DFT results

Task: estimate the PBEsol result for the (11-20) face of RbY2TlS4 (P-6m2) (6.0 Å slab).
Answer: ionization potential 4.11 eV

Q: What does PBEsol give for the (010) face of ordered In0.5Ga0.5As0.75Sb0.25 (Cm) (6.3 Å slab)?
A: The ionization potential is 4.88 eV.

Q: What does r2SCAN give for the (11-20) face of CdIn4As4Se (R3m) (4.3 Å slab)?
A: The ionization potential is 5.39 eV.

Q: What does HSE06 give for a sheet of YGaI4 (C2/m) (1 layer thick)?
A: The ionization potential is 5.79 eV.

Task: estimate the PBEsol result for the (010) face of ordered In0.25Ga0.75P0.25As0.75 (P1) (6.0 Å slab).
Answer: ionization potential 5.06 eV

Task: estimate the LDA result for a sheet of CdI2.
Answer: ionization potential 6.56 eV

Task: estimate the TASK result for a sheet of PtS2 (platinum disulfide) (P6_3mc) (4L) (remark: doubtful).
Answer: ionization potential 6.16 eV

Task: estimate the HSEsol result for a sheet of RhTeCl (C2/m) (3L).
Answer: ionization potential 6.05 eV

Q: What does r2SCAN+rVV10 give for a sheet of MnPdO4 (C2/m) (1 layer) (remark: not the ground state)?
A: The ionization potential is 8.22 eV.

Q: What does r2SCAN+rVV10 give for the (110) face of BaPdS2 (Cmcm) (17.0 Å slab)?
A: The ionization potential is 3.55 eV.

Q: What does HSE06 give for the (11-20) face of KIrS2 (R-3m) (7.4 Å slab)?
A: The ionization potential is 4.11 eV.

Task: estimate the r2SCAN+SOC result for the (010) face of Rb2WF4Cl2 (C2/m) (9.2 Å slab).
Answer: ionization potential 2.97 eV

Task: estimate the HSE06@PBE result for the (100) face of ordered CdSe0.5Te0.5 (Pmn2_1) (8.9 Å slab).
Answer: ionization potential 5.98 eV

Q: What does PBEsol give for the (010) surface of Ag2GeSTe2 (Cmc21) (3.6 Å film)?
A: The ionization potential is 5.13 eV.

Q: What does HSE12s give for the (100) face of K2NaNbO4 (I-4) (11.4 Å slab)?
A: The ionization potential is 6.15 eV.

Q: What does r2SCAN give for the (001) face of Gd2ZrO5 (Cmcm) (16.3 Å slab)?
A: The ionization potential is 4.09 eV.

Q: What does r2SCAN give for the (100) surface of CdHg2Te3 (I-4m2) (4.6 Å film)?
A: The ionization potential is 5.34 eV.

Task: estimate the LDA result for a sheet of LiScI4 (C2/m) (1 layer thick).
Answer: ionization potential 6.32 eV

Task: estimate the HISS result for a sheet of WSSe (Pnma) (2L).
Answer: ionization potential 5.68 eV

Task: estimate the HSE06 result for the (110) face of ordered In0.5Ga0.5As (I-42d) (8.3 Å slab).
Answer: ionization potential 5.35 eV

Task: estimate the HISS result for a substitutional C impurity at the B site (C_B) in a sheet of BSe (boron monoselenide) (site fraction 1/32) (remark: doubtful).
Answer: ionization potential 3.68 eV

Q: What does HSE06 give for the (010) face of double perovskite In2MnNiO6 (8.0 Å slab)?
A: The ionization potential is 7.23 eV.

Q: What does PBEsol give for the (100) surface of Cs3TaO4 (I-42m) (6.1 Å film)?
A: The ionization potential is 3.93 eV.

Task: estimate the HSEsol result for the (11-20) surface of MgHgZn2S4 (R3m) (5.9 Å film).
Answer: ionization potential 6.61 eV

Q: What does LDA give for the (100) face of InGaNSb (Pmn2_1) (5.7 Å slab)?
A: The ionization potential is 5.18 eV.

Task: estimate the revTPSS result for a sheet of ordered Sn0.5Ge0.5Se2.
Answer: ionization potential 5.94 eV

Task: estimate the PBEsol result for the (110) face of BaAu2Si (I4_1/amd) (3.8 Å slab).
Answer: ionization potential 3.61 eV

Q: What does PBEsol give for the (100) face of K2TlBr3 (Immm) (9.3 Å slab)?
A: The ionization potential is 5.02 eV.

Task: estimate the HLE17 result for the (0001) face of SrAg2S2 (P-3m1) (6.9 Å slab).
Answer: ionization potential 5.68 eV

Q: What does r2SCAN give for the (11-20) surface of MoZnInF6 (P312) (5.5 Å film)?
A: The ionization potential is 5.32 eV.

Q: What does HISS give for a sheet of ordered AuBr0.5I0.5 (P4_2cm) (2L) (remark: doubtful)?
A: The ionization potential is 5.13 eV.

Q: What does r2SCAN give for the (100) face of ordered ZnSn0.5Si0.5As2 (I-42m) (11.4 Å slab)?
A: The ionization potential is 5.37 eV.